two-atom system of uncharged Te and I in free space, lowest-energy state found, separate α and β spatial orbitals
functional: scalar-relativistic r2SCAN
expectation value of S² at a separation of 0.35 Å: 3.75
expectation value of S² at a separation of 0.4 Å: 3.76
expectation value of S² at a separation of 0.45 Å: 0.75
expectation value of S² at a separation of 0.5 Å: 0.75
expectation value of S² at a separation of 0.6 Å: 3.76
expectation value of S² at a separation of 0.7 Å: 3.76

bare (100)-oriented TiN surface, ordered monolayer of the phosphonic acid C11H25O3P (R-PO(OH)2 → RPO3H* + ½ H2, R = undecyl), 4.48 molecules/nm², 2 per cell
functional: rev-vdW-DF2
number of gauche defects in the chains: 0 per cell
average number of bonds to the surface: 2 per molecule
mean bond length between adsorbate O and surface Ti: 2.07 Å

a-C:H with 36 at.% H (modeled as C96H54), one HCl molecule, at the migration bottleneck of one glass model, centred 1.69 Å from the nearest atom before gas insertion, tightest contact 2.07 Å from guest H to host H
functional: transition-state theory on r2SCAN+rVV10
remark: not checked against measurements; the glass is a bond-switching model; may hold only below about 10^4 Pa; for the intact gas, which may also react with the glass; uncertain by an order of magnitude or more; a real film may be far more permeable
log₁₀[P/(mol m⁻¹ s⁻¹ Pa⁻¹)] (that cell, dilute gas, 25 °C): -47.5

ordered Hf0.5Zr0.5O2 [No. 7], lanthanum–hydrogen defect pair (La_Hf–H_i), chemically ordered alloy, most stable configuration at every charge state
functional: DD-r2SCAN
remark: not checked against measurements
algebraically smallest eigenvalue of P_ij, the elastic dipole tensor, in the 0 charge state (positive if the crystal expands): 18.4 eV
middle principal value of the elastic dipole tensor P_ij at q = 0 (positive = expands the crystal): 22.2 eV
elastic dipole tensor, max. principal value (q = 0, > 0 for expansion): 23.9 eV

two-atom system of uncharged Fe and Ru in free space, lowest-energy state found, separate α and β spatial orbitals
functional: scalar-relativistic r2SCAN
remark: spin-contaminated, so the true ground state's may differ
number of excess majority-spin electrons at a distance of 1.2 Å: 0.00
number of excess majority-spin electrons at a distance of 1.3 Å: 0.00
number of excess majority-spin electrons at a distance of 1.4 Å: 0.00

aqueous cleavage of the Hf-O bond of Hf(OH)3-OAl(OH)2(H2O) (a cluster model of doped or mixed HfO2) by water, +3 explicit H2O, pure H2O, hydrolysis
functional: LC-ωPBE-D3(BJ)/SMD//B3LYP-D4
remark: this method missed its lab check; the change with temperature is unreliable; the metal has fewer neighbors than in many solids, so may react far more easily than its film; the metal may hold too few waters; ωB97M-V's barriers on metals are below measured ones; forms with a further bridge, which can be much lower, were left out
log10 k (Eyring, per bond, k in s⁻¹, 80 °C, pure water): 3.4
log10 k (Eyring, per bond, k in s⁻¹, 160 °C, pure water): 4.9

homogeneous gas reaction in which Rh(CH2CHCH2)(CO) oxidatively adds SiH4 to afford RhH(CH2CHCH2)(SiH3)(CO)
functional: PBE0-D3(BJ)//ωB97X-D3(BJ)
remark: the same calculation in ωB97M-V missed its lab check on transition metals' reaction enthalpies; the bond is only partly broken in the product
ΔH_rxn at 298 K: -136.5 kJ mol⁻¹

an isolated pair of neutral La and Hf atoms, lowest electronic state found, classical scattering by the repulsive part of the potential, by centre-of-mass energy
functional: scalar-relativistic PBE0
remark: not checked against measurements
momentum-transport cross section for collisions at 100 eV: 5.63 Å²
momentum-transport cross section for collisions at 300 eV: 3.68 Å²
momentum-transport cross section for collisions at 1000 eV: 2.12 Å²
momentum-transport cross section for collisions at 3000 eV: 1.20 Å²

electron-impact cracking of TaH2F2 gas to TaH2F⁺ + F + 2e⁻
functional: B2GP-PLYP-D3(BJ)//ωB97X-D3(BJ)
remark: not checked against measurements
thermodynamic energy threshold E_thr at 0 K: 14.55 eV

a-In-Zn-O (cation ratio In:Zn = 1:5), O atom (bonded to 1 In and 3 Zn; 3.53 Å from the defect) at an O vacancy holding one H (charge +1; as H on metal; the missing O was bonded to 4 Zn; nearest metals Zn at 1.8 Å, Zn at 1.8 Å, Zn at 2.4 Å, Zn at 2.9 Å and Zn at 3.1 Å)
functional: HSE06 on r2SCAN geometries
remark: such values missed their lab check; a learned potential made the glass
nuclear quadrupole coupling constant C_Q of ¹⁷O: 2.00 MHz

the reaction SiFI* → SiI* + F* on Si-terminated CoSi2(111)
functional: rev-vdW-DF2
d_TS(F-Si), breaking bond: 2.32 Å
abs(ν_imag) at the TS, rigid slab: 133 cm⁻¹
net adsorbate charge at the transition state from Bader analysis: -0.49 e
ZPVE correction to the forward barrier height: -0.03 eV

amorphous In-Ga-Zn oxide (In:Ga:Zn = 2:1:2), O atom (bonded to 2 In, 1 Ga and 1 Zn; 3.99 Å from the defect) at interstitial H (charge -1; as H on metal; nearest metals In at 1.8 Å, Zn at 1.8 Å, In at 3.0 Å, Zn at 3.1 Å and Zn at 3.2 Å)
functional: LAK on r2SCAN geometries
remark: such values missed their lab check; a learned potential made the glass; usually not the lowest form at this charge
nuclear quadrupole coupling constant C_Q of ¹⁷O: -2.09 MHz